Crystal  Symmetry  System  Functional  Result
Ru5Al6  #12  Al-site Zn (Zn_{Al}) (13-fold site), 1/18 substitution  r2SCAN  density of states within about 0.4 eV of the Fermi energy 0.718 states/eV per atom
Pd7AuAl8  #8  -  r2SCAN  density of states within about 0.4 eV of the Fermi energy 0.355 states/eV per atom
Bi5SbS2Te7  #8  atomically thin sheet, layer number N = 1  rVV10  effective mass of electrons 0.10 m_e
LaNiCuGa(11-20) slab  #160  8.4 Å thin film  HSE06  calculated E_gap 0.00 eV